DFT results

When the reaction Si2H6(g) → SiH3* + SiH3* (dissociative adsorption) at the two atoms of one dimer (bare Si and bare Si) on hydrogen-covered Si(001)-(2×1) surface, apart from the reaction site, with one antimony atom directly underneath that site (lateral cell area of 2.36 nm²) is calculated with RPBE//r²SCAN+rVV10 (remark: r2SCAN+rVV10 missed its lab check on barriers; a lower path may exist), the ΔE‡ (from the adsorbed state) is 1.13 eV, the relative energy of the transition state (zero = separated reactants) is 1.50 eV, the reverse barrier height Eb,rev is 2.52 eV and the overall reaction barrier, maximum energy rise from any state to a subsequent state is 1.50 eV.
When the reaction MeSH → SMe* + H* (by S-H scission, on the surface's metal atoms; MeSH = methanethiol) on clean TiN(100) (slab cell with a surface area of 1.16 nm²) is calculated with rev-vdW-DF2//r²SCAN+rVV10 (remark: r2SCAN+rVV10 missed its lab check on barriers; a structure isn't fully relaxed), the barrier height measured from the adsorbed state is 0.63 eV and the ΔETS (vs. separated reactants) is -0.09 eV.
When the reaction N-SiHCl2* + NH3 → N-SiHCl(NH2)* + HCl (co-reactant's ligand exchange; following N-H* + SiHCl3 → N-SiHCl2* + HCl; the grafted Si is bonded to one NH of the surface) on beta-Si3N4 (0001) surface, 6.0 NH2/nm² + 6.0 NH/nm² (lateral cell area of 1.50 nm²) is calculated with ωB97M-V//r²SCAN+rVV10 with a CCSD(T) cluster correction (remark: r2SCAN+rVV10 missed its lab check on barriers), the ΔE‡ (from the adsorbed state) is 0.52 eV, the relative energy of the transition state (zero = separated reactants) is 0.18 eV and the overall energy barrier including desorption (largest rise from any state to a later one) is 0.77 eV.
We ran RPBE//r²SCAN+rVV10 on the reaction O-H* + SiMe3(OMe) → O-SiMe2(OMe)* + CH4 (first ligand exchange) on amorphous SiO2 with 4.1 OH/nm² (lateral cell area of 1.45 nm²) (remark: r2SCAN+rVV10 missed its lab check on barriers; a higher saddle may lie on the way; one patch of a glass that a learned potential made; the reference surface relaxed to a lower form) and found that its ΔE‡ (from the adsorbed state) is 1.55 eV, its relative energy of the transition state (zero = separated reactants) is 1.69 eV, its reverse barrier from the adsorbed products is 2.66 eV and its overall energy barrier including desorption (largest rise from any state to a later one) is 1.69 eV.
We ran rev-vdW-DF2 on r²SCAN+rVV10 geometries on the reaction Si-O + HF → Si-F + H-O of one molecule with one Si-O bond in organosilicate glass (SiCOH) with one methyl group to three Si (modelled as Si30C10O55H30) (at the bond with the lowest transition state found) (remark: barely checked against measurements; the glass is a bond-switching model; probably about 0.2 eV too low, to judge by coupled cluster on molecules) and found that its activation barrier ΔE‡ referenced to the molecule's most stable precursor state at the bond is 0.94 eV.
When the reaction Si2H6(g) → Si2H5* + H* (dissociative adsorption) at two neighbouring rebonded atoms at a step's foot (bare Si and bare Si) on clean Si(001)-2×1 with rebonded SB steps (4.73 nm² cell) is calculated with rev-vdW-DF2//r²SCAN+rVV10 (remark: r2SCAN+rVV10 missed its lab check on barriers; other bonds change too; the steps were kept buckled, though a level form with spins is lower in some methods), the ΔE‡ (from the adsorbed state) is 0.21 eV and the overall reaction barrier, maximum energy rise from any state to a subsequent state is 0.21 eV.
We ran ωB97M-V//r²SCAN+rVV10 on the reaction NH3(g) + H* → NH2* + H2(g) (exchange with a surface group; the two bonds swap partners) at a surface Si atom on H-covered 4H-SiC(0001) (lateral cell area of 0.98 nm²) (remark: not checked against measurements) and found that its ΔE‡ (from the adsorbed state) is 1.60 eV, its relative energy of the transition state (zero = separated reactants) is 1.49 eV, its reverse barrier from the adsorbed products is 2.07 eV and its overall energy barrier including desorption (largest rise from any state to a later one) is 1.60 eV.
We ran r²SCAN+rVV10 on the reaction In (second layer) + Ge (top layer) → In (top layer) + Ge (second layer) (direct exchange between the top two layers; the two bonded atoms swap places directly, with no adatom or vacancy to help) on bare Ge(001)-2×1 surface (lateral cell area of 2.56 nm²) (remark: not checked against measurements) and found that its ΔE‡ (from an intermediate) is 0.86 eV, its reverse barrier height Eb,rev is 1.34 eV and its overall reaction barrier, maximum energy rise from any state to a subsequent state is 0.86 eV.
When the reaction HfCl4 → HfCl3* + Cl* on amorphous InGaZnO4 with 6.9 OH/nm² (slab cell with a surface area of 1.16 nm²) is calculated with optB88-vdW//r²SCAN+rVV10 (remark: r2SCAN+rVV10 missed its lab check on barriers; a lower path may exist; an unconfirmed saddle; includes a rearrangement of the surface; one patch of a glass that a learned potential made; other bonds change too; the adsorbed molecule has a nearly broken bond; the slab has a lower form), the barrier height measured from the adsorbed state is 1.39 eV.
When the reaction Si(nPr)(OMe)3 → Si(nPr)(OMe)2* + OMe* (Si(nPr)(OMe)3 = trimethoxy(propyl)silane) on amorphous MoO3 with 4.1 OH per nm² (a model of molybdenum's native oxide) (1.46 nm² cell) is calculated with rev-vdW-DF2//r²SCAN+rVV10 (remark: r2SCAN+rVV10 missed its lab check on barriers; from a constrained structure, not a true saddle; one patch of a glass that a learned potential made), the barrier height measured from the adsorbed state is 0.59 eV and the ΔETS (vs. separated reactants) is -0.39 eV.
When the reaction B-N + NH3 → B-NH2 + H-N of one molecule with one B-N bond in sp²-bonded a-BN (one typical bond, r = 1.47 Å, θ(B–N–B) = 110°/122° to it, nearest neighbors of attacked B: 3 N, of leaving N: 3 B) is calculated with rev-vdW-DF2 on r²SCAN+rVV10 geometries (remark: barely checked against measurements; the glass is a bond-switching model; other bonds change too; probably about 0.2 eV too low, to judge by coupled cluster on molecules; includes the molecule's move from another atom, where it may react more easily; the attacked bond doesn't fully break), the activation barrier ΔE‡ referenced to the molecule's most stable precursor state at the bond is 2.22 eV.
We ran rev-vdW-DF2//r²SCAN+rVV10 on the reaction Si(nPr)(OMe)3 → Si(nPr)(OMe)2* + OMe* (Si(nPr)(OMe)3 = trimethoxy(propyl)silane) on Cu2O(100) with 5.6 bridging OH per 100 Å² (model for the native oxide on copper) (slab cell with a surface area of 1.43 nm²) (remark: r2SCAN+rVV10 missed its lab check on barriers; a lower path may exist) and found that its barrier height measured from the adsorbed state is 1.18 eV and its ΔETS (vs. separated reactants) is 0.26 eV.
When the reaction B-C + NH3 → B-NH2 + H-C of one molecule with one B-C bond in a-SiBCN (8 at.% H, Si28B24N54C8H10 supercell) (for one typical 1.62 Å bond joining the target B (neighbors: 2 N, 1 C) to the leaving C (neighbors: 3 B, 1 Si, angles to this bond 104°, 113° and 133°)) is calculated with r²SCAN on r²SCAN+rVV10 geometries (remark: barely checked against measurements; the glass is a bond-switching model; other bonds change too; this glass's gap and easiest reactions may be those of defects; probably about 0.2 eV too low, to judge by coupled cluster on molecules; includes the molecule's move from another atom, where it may react more easily), the activation barrier ΔE‡ referenced to the molecule's most stable precursor state at the bond is 2.91 eV.
When the reaction SiH4(g) + H* → SiH3* + H2(g) (exchange with a surface group; the molecule's Si atom gives one of its own H atoms to the leaving group, and takes the surface's) at a surface Ge atom on hydrogen-covered germanium (001) 2×1 surface (lateral cell area of 2.56 nm²) is calculated with HSE06-D3(BJ)//r²SCAN+rVV10 (remark: not checked against measurements), the ΔE‡ (from the adsorbed state) is 2.47 eV, the relative energy of the transition state (zero = separated reactants) is 2.15 eV, the reverse barrier from the adsorbed products is 2.60 eV and the overall energy barrier including desorption (largest rise from any state to a later one) is 2.47 eV.
When the reaction Si-O + HF → Si-F + H-O of one molecule with one Si-O bond in amorphous Si40O70 (SiOₓ, x = 1.75) (at the bond site of the lowest-energy saddle point identified) is calculated with r²SCAN+rVV10 (remark: barely checked against measurements; the glass is a bond-switching model; probably about 0.2 eV too low, to judge by coupled cluster on molecules), the activation barrier ΔE‡ referenced to the molecule's most stable precursor state at the bond is 0.69 eV.
We ran rev-vdW-DF2//r²SCAN+rVV10 on the reaction Ru(acac)2(CO)2 → C12H13O6Ru* + H* (by C-H scission; Ru(acac)2(CO)2 = bis(acetylacetonato)dicarbonylruthenium) on pristine Ru(0001) (slab cell with a surface area of 1.57 nm²) (remark: r2SCAN+rVV10 missed its lab check on barriers; the adsorbed molecule has a nearly broken bond) and found that its barrier height measured from the adsorbed state is 0.78 eV.
We ran rev-vdW-DF2//r²SCAN+rVV10 on the etch step *HfF4 + *O + HF(g) + H2O(g) → *HfF4-F + *O-H + H2O(g) (HF splitting its H-F bond over HfF4 and O, with H2O as the proton's relay) on amorphous HfO2 with 6.7 F/nm² (one Hf at the site coordinated before the step to O at 1.96, 2.03 and 2.03 Å and F at 2.16, 2.18, 2.25 and 2.43 Å, 1.19 nm² simulation cell) (remark: not checked against measurements; a barrierless path may exist; a higher saddle may lie on the way; one patch of a glass that a learned potential made; one site of one small amorphous model; the saddle covers only a later part of the step; the surface is metastable, as it has a lower form) and found that its barrier height measured from the adsorbed state is 0.21 eV and its apparent activation barrier relative to the separated reactants is -1.52 eV.
We ran PBE0-D3(BJ) on r²SCAN+rVV10 geometries on the reaction Si-O + H2O → Si-OH + H-O of one molecule with one Si-O bond in vitreous Si2N2O (avg. over 3 typical bond sites) (remark: barely checked against measurements; a learned potential made the glass; probably about 0.2 eV too low, to judge by coupled cluster on molecules; at some sites the attacked bond doesn't fully break; at some sites it includes the molecule's move from another atom, where it may react more easily) and found that its activation barrier ΔE‡ referenced to the molecule's most stable precursor state at the bond is 2.41 eV.
When the reaction Si-O + H2O → Si-OH + H-O of one molecule with one Si-O bond in vitreous HfSiO4 (at a 1.61 Å scissile bond chosen as representative, where the attacked silicon has 4 O ligands and the leaving oxygen binds 1 Si and 2 Hf at 96° and 159° to the bond) is calculated with r²SCAN+rVV10 (remark: barely checked against measurements; a learned potential made the glass; other bonds change too; probably about 0.2 eV too low, to judge by coupled cluster on molecules; the search is unsure in glasses with a metal; includes the molecule's move from another atom, where it may react more easily; the attacked bond doesn't fully break), the activation barrier ΔE‡ referenced to the molecule's most stable precursor state at the bond is 1.10 eV.
When the reaction H* + H* → H2(g) (recombinative desorption) at the two atoms of one dimer (Si-H and Si-H) on Si(001)-2x1:H containing one surface Ge atom, placed at the closest like site that is not a bonded neighbour of the reaction site (lateral cell area of 2.36 nm²) is calculated with rev-vdW-DF2//r²SCAN+rVV10 (remark: r2SCAN+rVV10 missed its lab check on barriers), the forward reaction barrier, Ea,fwd is 2.52 eV and the reverse barrier from the adsorbed products is 0.61 eV.
When the reaction Hf(NMe2)4 → Hf(NMe2)3* + NMe2* (dissociative adsorption) on clean GaAs(110) (lateral cell area of 1.35 nm²) is calculated with RPBE//r²SCAN+rVV10 (remark: r2SCAN+rVV10 missed its lab check on barriers; the saddle may be that of another motion), the ΔE‡ (from the adsorbed state) is 0.18 eV, the relative energy of the transition state (zero = separated reactants) is 1.05 eV, the reverse barrier height Eb,rev is 0.11 eV and the overall reaction barrier, maximum energy rise from any state to a subsequent state is 1.05 eV.
We ran HSE06-D3(BJ)//r²SCAN+rVV10 on the reaction CH3* + H* → CH4(g) (recombinative desorption) at two neighbouring top atoms (N-CH3 and N-H) on GaN(000-1) surface with spectator H adatoms away from the reaction site (H adatoms at 0.75 per surface atom, 1.05 nm² cell) (remark: r2SCAN+rVV10 missed its lab check on barriers; a higher saddle may lie on the way; a spin crossing wasn't calculated; the saddle covers only part of the step) and found that its forward reaction barrier, Ea,fwd is 4.25 eV.
When the reaction Ta-O + HF → Ta-F + H-O of one molecule with one Ta-O bond in vitreous Ta2O5 (for one 2.06 Å Ta–O bond chosen for its low-energy transition state, attacked Ta coordinated by 5 O, leaving O by 2 Ta, Ta–O–Ta angle 139°) is calculated with r²SCAN+rVV10 (remark: barely checked against measurements; a learned potential made the glass; other bonds change too; probably about 0.2 eV too low, to judge by coupled cluster on molecules; the search is unsure in glasses with a metal; includes the molecule's move from another atom, where it may react more easily; next to no barrier is left with zero-point energy; the attacked bond doesn't fully break), the activation barrier ΔE‡ referenced to the molecule's most stable precursor state at the bond is 0.02 eV.
We ran r²SCAN on r²SCAN+rVV10 geometries on the reaction Si-O + H2O → Si-OH + H-O of one molecule with one Si-O bond in vitreous La2Si2O7 (at a 1.64 Å scissile bond chosen as representative, where the attacked silicon has 4 O ligands and the leaving oxygen binds 1 Si and 2 La at 95° and 118° to the bond) (remark: barely checked against measurements; a learned potential made the glass; other bonds change too; probably about 0.2 eV too low, to judge by coupled cluster on molecules; the search is unsure in glasses with a metal; the highest of 3 saddles; includes the molecule's move from another atom, where it may react more easily; a higher saddle may lie on the way) and found that its activation barrier ΔE‡ referenced to the molecule's most stable precursor state at the bond is 1.52 eV.